[PBE] WGeSi [I4mm], neutral vacant germanium site, 27-atom cell: average nearest-neighbor outward relaxation at the defect site = -0.036 Å, max. displacement of host atoms = 0.235 Å
[PBE] intermetallic Ag6InSn [P4/mmm], neutral vacant silver site (next to 8 Ag and 4 In), 32-atom cell: average nearest-neighbor outward relaxation at the defect site = -0.038 Å, max. displacement of host atoms = 0.040 Å